Calculated properties

Task: estimate the ωB97M-V//PBE0-D3(BJ) result for the gas-phase reaction CoHI → Co + HI (remark: not checked against measurements; spin-orbit coupling is treated only roughly).
Answer: reaction enthalpy at 298 K 195.1 kJ/mol, Gibbs energy of reaction at 298 K and 1 bar 166 kJ/mol, Gibbs energy of reaction at 500 K and 1 bar 146 kJ/mol and Gibbs energy of reaction at 700 K and 1 bar 126 kJ/mol

Q: What does PBE0-D3(BJ) give for the gas-phase reaction TaCl4(O2CH) → TaHCl4 + CO2 (remark: not checked against measurements)?
A: The reaction enthalpy at 298 K is 113.8 kJ/mol and the reaction entropy at 298 K and 1 bar is 160 J/(mol K).

Q: What does PBE0-D3(BJ)//ωB97X-D3(BJ) give for the homogeneous gas-phase protolytic reaction between SiHCl3 and HCOOH producing SiCl3OCHO and H2?
A: The reaction enthalpy at 298 K is -64.3 kJ/mol.

Q: What does PBE0-D3(BJ)//ωB97X-D3(BJ) give for the gas-phase ligand exchange Cu(iPr-amd) + AlH(CH3)2 → CuH + Al(iPr-amd)(CH3)2 (iPr-amd: N,N'-diisopropylacetamidinate) (remark: not checked against measurements)?
A: The reaction enthalpy at 298 K is -151.2 kJ/mol.